Simulation summary

Al3O3N in non-crystalline form, reaction Al-N + H2 → Al-H + H-N of one molecule with one Al-N bond, at one 1.97 Å bond picked as typical, with the attacked Al bonded to 3 O and 2 N, and the leaving N to 4 Al at angles of 88°, 98° and 124° to the bond, with the molecule beside it, before it reacts | r2SCAN+rVV10 (remark: a learned potential made the glass; other bonds change too) | q_Bader(attacked Al) 2.46 e | net atomic charge of the leaving N from Bader analysis -2.37 e | AIM charge on the attacking hydrogen atom from the reactant molecule -0.11 e | atoms-in-molecules (AIM) net charge of the transferred hydrogen 0.04 e
CH3CHCH2* → CH3CCH2* + H* on the Al-terminated Ni2Al3(10-11) surface | optB88-vdW//rev-vdW-DF2 (remark: not checked against measurements) | reaction energy with each species adsorbed separately 0.42 eV
reaction IrCp(CO)2* → Ir(CO)2* + (Cp)* on Ir(100) | harmonic transition-state theory on optB88-vdW//rev-vdW-DF2 (remark: the same calculation in rev-vdW-DF2 missed its lab check on barriers; it probably has a faster way to split) | log₁₀(k_−1/s⁻¹), reverse step, per site with θ = 1 for each reacting adsorbate, T = 300 °C 0.3 | log10 of the reactive sticking probability at 300 °C 0.0
amorphous In-Zn-O with In:Zn = 1:5, Zn atom (neighbours O at 1.90, 1.99 and 2.10 Å; H at 1.61 Å; nearest metal Zn at 2.63 Å; 1.61 Å from the defect) at an O vacancy holding one H (charge +1; as H on metal; the missing O was bonded to 1 In and 3 Zn; nearest metals Zn at 2.1 Å, Zn at 2.2 Å, Zn at 2.4 Å, In at 2.4 Å and Zn at 3.1 Å) | r²SCAN (remark: not checked against measurements; a learned potential made the glass; without the cell's charged background, about 0.2 eV higher per unit of positive charge; with the core hole its sign may differ) | initial-state Zn 1s core-level binding energy shift relative to the Zn average in the defect-free film 0.72 eV | initial-state chemical shift of the Zn 1s XPS binding energy from the same atom's defect-free value -0.17 eV